We ran DFT-PBEsol on a film, in (10-10) orientation, of Zr3RhCo2Ga3 (thickness ≈ 12 Å, indices referred to the ordered cell) and found that its N(E) within ~0.2 eV of EF is 0.724 states/eV per atom.
When Ti2NiAs (P21/m) is calculated with DFT-PBEsol, the N(E) within ~0.2 eV of EF is 0.834 states/eV per atom.
When Au3Sb2 (R-3m) is calculated with r2SCAN-L, the N(E) within ~0.2 eV of EF is 0.439 states/eV per atom.
When a 2D slab of TaWSe4 (Pmma) (number of layers: 2) is calculated with r2SCAN+rVV10, the N(E) within ~0.2 eV of EF is 0.469 states/eV per atom.
When Ta3Cu2Al3 (P3m1) is calculated with r2SCAN+SOC, the N(E) within ~0.2 eV of EF is 0.379 states/eV per atom.
We ran r2SCAN+SOC on W3Si4 (I4/mmm) and found that its N(E) within ~0.2 eV of EF is 0.169 states/eV per atom.
When HfCoSi (001) (Pnma) (14.0 Å thick film) is calculated with DFT-PBEsol, the N(E) within ~0.2 eV of EF is 0.829 states/eV per atom.
We ran DFT-r2SCAN on a (110) film of TiTa2Ru4Al (about 9 Å thick, with Ir for the outermost Al) and found that its N(E) within ~0.2 eV of EF is 0.681 states/eV per atom.
When a film, in (0001) orientation, of Co2AlGe2 (thickness ≈ 9 Å, indices referred to the ordered cell) is calculated with SCAN+rVV10, the N(E) within ~0.2 eV of EF is 0.388 states/eV per atom.
We ran r2SCAN+rVV10 on La2Pt3NiIn2 (11-20) (P3m1) (11.4 Å thick film) and found that its N(E) within ~0.2 eV of EF is 0.481 states/eV per atom.
We ran DFT-r2SCAN on the (010) surface of TaWMo3 (Cm) (6.7 Å film) and found that its N(E) within ~0.2 eV of EF is 0.913 states/eV per atom.
We ran rev-vdW-DF2 on Hf5MoN6 (10-10) (P-62m) (13.8 Å thick film) and found that its N(E) within ~0.2 eV of EF is 0.431 states/eV per atom.
When RuRh2Pt (100) (I-4m2) (9.5 Å thick film) is calculated with TM (remark: doubtful), the N(E) within ~0.2 eV of EF is 1.482 states/eV per atom.
We ran DFT-r2SCAN on the (010) surface of ZrSb (Cmcm) (5.2 Å film) and found that its N(E) within ~0.2 eV of EF is 0.783 states/eV per atom.
When Cu3Ge (P63/mmc) is calculated with HSE12s, the N(E) within ~0.2 eV of EF is 0.210 states/eV per atom.
We ran r2SCAN+rVV10+SOC on Nb2WS6 (C2/m) (remark: doubtful) and found that its N(E) within ~0.2 eV of EF is 0.293 states/eV per atom.
When La3GaO (P4/mmm) is calculated with DFT-r2SCAN, the N(E) within ~0.2 eV of EF is 0.886 states/eV per atom.
When ScZr2Ni2 (P4/mbm) is calculated with HSE12s, the N(E) within ~0.2 eV of EF is 0.811 states/eV per atom.
We ran DFT-HSE06 on Sn3Ge4C (P3m1) and found that its N(E) within ~0.2 eV of EF is 0.083 states/eV per atom.
When a film, in (101) orientation, of Ca2ScPd3 (slab thickness of about 10 Å, indexed in the ordered cell, Ca atoms nearest the surface replaced with Li) is calculated with DFT-PBEsol, the N(E) within ~0.2 eV of EF is 0.510 states/eV per atom.
We ran HSEsol on Zr8Au (001) (I4/mmm) (4.2 Å thick film) (remark: doubtful) and found that its N(E) within ~0.2 eV of EF is 0.562 states/eV per atom.
When the (110) surface of Ag2SbTe2Se (Cmc21) (12.4 Å film) is calculated with DFT-r2SCAN, the N(E) within ~0.2 eV of EF is 0.449 states/eV per atom.
When the (110) surface of SrCa2Ga (P4/mmm) (10.6 Å film) is calculated with DFT-r2SCAN, the N(E) within ~0.2 eV of EF is 0.874 states/eV per atom.
We ran MS-B86bl on the (101) surface of Ca9In4 (I4/m) (14.7 Å film) and found that its N(E) within ~0.2 eV of EF is 0.718 states/eV per atom.
When a film, in (100) orientation, of YHfSb (thickness ≈ 8 Å, indices referred to the ordered cell) is calculated with DFT-PBEsol, the N(E) within ~0.2 eV of EF is 1.200 states/eV per atom.
When FrCuAs (010) (C2/m) (4.1 Å thick film) is calculated with DFT-PBEsol, the N(E) within ~0.2 eV of EF is 1.165 states/eV per atom.
When a film, in (100) orientation, of Ni2AgSn (thickness ≈ 9 Å, indexed as {0001} in the underlying hexagonal cell, Bi substituted for the outermost Sn) is calculated with DFT-r2SCAN, the N(E) within ~0.2 eV of EF is 0.612 states/eV per atom.
We ran DFT-PBEsol on USiS (P4/nmm) and found that its N(E) within ~0.2 eV of EF is 1.504 states/eV per atom, its electron spin polarization in an energy window around EF is 63.65 % and its highest spin moment of any atom is 1.367 Bohr magnetons.
When Zr3Zn4In2 (110) (C2/m) (7.9 Å thick film) is calculated with DFT (LDA), the N(E) within ~0.2 eV of EF is 0.928 states/eV per atom.
We ran DFT-PBEsol on MgCo4Sn6 (001) (I-42m) (14.0 Å thick film) and found that its N(E) within ~0.2 eV of EF is 0.567 states/eV per atom.
We ran DFT-r2SCAN on Sb3Te2Se2 (110) (C2/m) (12.2 Å thick film) and found that its N(E) within ~0.2 eV of EF is 0.251 states/eV per atom.
When BaIrAs2 (Cmcm) is calculated with DFT-PBEsol, the N(E) within ~0.2 eV of EF is 0.448 states/eV per atom.